Simulation summary

We ran rev-vdW-DF2 on gaseous Rh(C15H23Si2)(cod) (C15H23Si2 has SMILES C[Si](C)(C)c1cc([Si](C)(C)C)[c-]2ccccc12) (from the crystal with space group P21/c, 4 formula units per primitive cell, hypothetical packing copied from the Co analogue) and found that its permanent electric dipole moment (μ) is 0.80 D and its average Rh–C bond length is 2.221 Å.
When gaseous GeCl3(NSi2H6) (name: trichloro(disilylamino)germane) is calculated with ωB97M-V without VV10//ωB97X-D3(BJ), the net dipole moment is 1.46 D.
We ran ωB97X-D3(BJ) on gaseous Nb(HCOO)Cl4 and found that its net dipole moment is 1.44 D.
When gaseous AsH2I is calculated with PBE0-D3(BJ), the permanent electric dipole moment is 1.62 D, the HOMO eigenvalue is -7.25 eV, the calculated HOMO-LUMO energy gap is 5.21 eV, the zero-point correction is 41.7 kJ/mol, the standard molar entropy at 298 K is 289 J/(mol K) and the harmonic ν̃ of the most intense IR band is 2185 cm^-1.
We ran PBE0-D3(BJ) on gaseous In(iPr-fmd)3 (iPr-fmd: N,N'-diisopropylformamidinato) and found that its permanent electric dipole moment is 0.00 D, its HOMO eigenvalue is -5.67 eV, its calculated HOMO-LUMO energy gap is 5.42 eV, its zero-point correction is 1705.0 kJ/mol, its standard molar entropy at 298 K is 888 J/(mol K) and its harmonic ν̃ of the most intense IR band is 1660 cm^-1.
When the nickel–lanthanum neutral-atom pair in isolation (lowest electronic state found, positive if the La end is positive) is calculated with scalar-relativistic r²SCAN, the net electric dipole at a pair distance of 1.3 Å is 5.42 D, the net electric dipole at a pair distance of 1.4 Å is 5.37 D, the net electric dipole at a pair distance of 1.5 Å is 5.25 D, the net electric dipole at a pair distance of 1.6 Å is 5.20 D, the net electric dipole at a pair distance of 1.8 Å is 5.24 D and the net electric dipole at a pair distance of 2 Å is 3.20 D.
When gaseous Ti(C5H10NO2)4 (C5H10NO2 has SMILES CCN(CC)C(=O)[O-]) (from the crystal with space group P21/c, 4 formula units per primitive cell, an ordered model of a disordered crystal) is calculated with rev-vdW-DF2 (remark: a free molecule wasn't fully relaxed), the permanent electric dipole moment (μ) is 0.46 D and the average Ti–O bond length is 2.101 Å.
We ran ωB97M-V without VV10//ωB97X-D3(BJ) on gaseous SnMe3(SiCl3) (name: trimethyl(trichlorosilyl)tin) and found that its net dipole moment is 2.96 D.
When the aluminum–molybdenum neutral-atom pair in isolation (lowest electronic state found, positive if the Mo end is positive) is calculated with scalar-relativistic r²SCAN, the net electric dipole at a pair distance of 1.1 Å is 1.38 D, the net electric dipole at a pair distance of 1.2 Å is 3.02 D, the net electric dipole at a pair distance of 1.3 Å is 3.10 D, the net electric dipole at a pair distance of 1.4 Å is 2.72 D, the net electric dipole at a pair distance of 1.5 Å is 2.39 D and the net electric dipole at a pair distance of 1.6 Å is 2.23 D.
We ran PBE0-D3(BJ) on gaseous GaCpMe2 and found that its permanent electric dipole moment is 1.12 D, its HOMO eigenvalue is -6.52 eV, its calculated HOMO-LUMO energy gap is 5.91 eV, its zero-point correction is 406.9 kJ/mol, its standard molar entropy at 298 K is 415 J/(mol K) and its harmonic ν̃ of the most intense IR band is 778 cm^-1.
When an isolated pair of neutral S and Re atoms (lowest electronic state found, positive if the Re end is positive) is calculated with scalar-relativistic r²SCAN, the net electric dipole at a pair distance of 1.2 Å is -1.26 D, the net electric dipole at a pair distance of 1.3 Å is -0.49 D, the net electric dipole at a pair distance of 1.4 Å is -0.05 D, the net electric dipole at a pair distance of 1.5 Å is 0.22 D, the net electric dipole at a pair distance of 1.6 Å is 0.44 D and the net electric dipole at a pair distance of 1.8 Å is 1.39 D.
We ran PBE0-D3(BJ) on gaseous Fe(CO)4(PF3) and found that its permanent electric dipole moment is 0.07 D, its HOMO eigenvalue is -7.33 eV, its calculated HOMO-LUMO energy gap is 6.13 eV, its zero-point correction is 121.1 kJ/mol, its standard molar entropy at 298 K is 497 J/(mol K) and its harmonic ν̃ of the most intense IR band is 2130 cm^-1.